{"formula": "Cl at the Σ3 (112)[1-10] CTB in BCC W", "case": "W-site substitution, solute areal density 1.36 nm⁻²", "xc": "PBEsol + Landauer transport", "remark": "the same calculation in r2SCAN missed its lab check on pure metals' clean boundaries; may not be converged", "specific resistance added to the clean boundary's [fΩ m²]": 0.206, "specific resistance [fΩ m²]": 1.17, "mean electron reflection probability [%]": 51.9, "Landauer conductance per area [×10¹⁵ S/m²]": 0.4435}
{"formula": "(0001) LaF3", "case": "ligand transfer F* + SiF2Cl2 → Cl* + SiF3Cl, which hands Cl to a top La atom (originally bonded to 9 F), 1.33 nm² slab cell", "xc": "RPBE//r²SCAN+rVV10", "remark": "not checked against measurements", "energy of the most strongly bound state found (relative to the separated reactants) [eV]": -0.06}